DFT results

alpha-manganese molybdate (space group C2/m) was studied in r2SCAN+U, where its overpotential of oxygen evolution equals 0.86 V, its free energy of the step from OH to O equals 2.09 eV, its free energy of adsorbed OH equals 1.38 eV and its distance from 1.6 eV of the free energy of the step from OH to O equals 0.49 eV.

Mg3 N4 W1 (space group Pmn2_1) was studied in r2SCAN, where its density-of-states mass of the electrons equals 9.09 mₑ, its density-of-states mass of the holes equals 4.34 mₑ, its electrons' least distance to the next band, among the states near their edge equals 0.00 eV, its electron mass in the lightest direction equals 2.73 mₑ, its electron mass in the heaviest direction equals 6.42 mₑ and its distance from the electrons' edge to the other spin's equals 0.00 eV.

HfSiO4 (space group I41/amd) was studied in the RPA on formation and cohesion (on r2SCAN's orbitals), where its formation energy by the RPA equals -3.45 eV per atom and its cohesive energy by the RPA equals 6.89 eV per atom. Experimentally, HfSiO4 (I41/amd) has a formation enthalpy of -2050.6 kJ/mol (hafnon (zircon structure), 298 K, drop solution calorimetry).

the (111) ordered Hf0.5Zr2.5Si2 surface (space group P4/m) was studied in r2SCAN, where its work function equals 4.07 eV.

Within a search for hops corrected in HSE06 (with a learned potential, which alone relaxed some or all structures), AlAsO4 (space group Pbcn) (ion: H, by: interstitial, directions: 3) is found to have a migration barrier for interstitial H in all three directions, by HSE06 of 1.733 eV.

Within r2SCAN, LiMg6InO8 (space group P4/mmm) is found to have a formation energy of -2.69 eV/atom.

Mn2 S4 Zn1 (space group Fd-3m) was studied in r2SCAN, where its largest atomic moment equals 3.83 μB, its magnetisation equals 0.72 T, its size of the spin polarisation at Fermi level equals 100 % and its lead of parallel spins over the best other order equals 9 meV per magnetic atom.

La2 N3 Ta1 (space group C2/c) was studied in r2SCAN, where its volume equals 16.6 Å³/atom.

Fe1 Ga35 N36 (space group P3m1) was studied in HSE06, where its computed band gap equals 3.16 eV.

B4 Ti3 (space group Immm) was studied in PBEsol, where its formation energy equals -0.99 eV/atom.

Within PBEsol, harmonic, Ba8Zr7TiO24 (space group Pm-3m) is found to have a lowest optical phonon at Γ (negative if imaginary) by PBEsol of -71 cm⁻¹, a highest phonon at Γ without the LO shift by PBEsol of 812 cm⁻¹, a lowest phonon among the waves that double the cell (negative if imaginary) by PBEsol of -63 cm⁻¹, a most imaginary phonon (negative, or 0 if there is none) by PBEsol of -71 cm⁻¹ and a top of the phonon spectrum by PBEsol of 812 cm⁻¹.

The (121) surface of Ca16TiGe15O48 (space group P-1) was studied in r2SCAN, where its surface energy equals 1.35 J/m2.

Within PBEsol, Ba1 Ni3 Si2 (space group P6_3/mmc) is found to have a bulk modulus of 99 GPa.

Within r2SCAN, Mn3GaN (manganese gallium nitride) (space group Pm-3m) is found to have a density of 6.50 g/cm³, an energy above competing phases of -16 meV/atom, a cohesive energy of 3.87 eV/atom and a states at Fermi level of 0.53 per eV per atom.

the (112) Mo1 Nb2 surface (space group I4/mmm) was studied in r2SCAN, where its surface energy equals 2.71 J/m2.

Zr3SnO8 (space group P1) was studied in r2SCAN, where its static dielectric constant equals 19.4.

Within r2SCAN, the (0001) surface of NaCuTe (space group P63/mmc) is found to have a surface energy of 0.39 J/m2.

Cs1 Na2 P1 S4 (space group I-42m) was studied in an optimally tuned hybrid with spin-orbit coupling, where its computed band gap equals 5.07 eV.

A neutral Sr vacancy in Sr3Au4Si4 (space group Immm) (Sr-rich) was studied in r2SCAN, where its formation energy equals 3.58 eV.

In2 Ta1 Ti3 (space group P4/mmm) was studied in r2SCAN+rVV10 (remark: the magnetic order is undecided), where its magnetic moment equals 0.00 μB/atom.

Within r2SCAN+rVV10, the (211) As4 Si3 surface (space group P-43m) (remark: may be polar) is found to have a surface energy of 1.01 J/m2.

The neutral selenium vacancy in Bi1 Dy1 Se3 (space group R3m) was studied in HSE06+D3 (remark: 4f moments left out), where its change of the net moment by a vacancy equals 0.00 μB.

Within r2SCAN, the (100) N4 Sr1 Zr3 surface (space group I4/mmm) is found to have an adsorption energy of whole CH4 in r2SCAN of -0.12 eV.

Ga3 N20 O56 W1 (space group P1) was studied in r2SCAN+rVV10, where its shear modulus equals 8 GPa and its Young's modulus equals 20 GPa.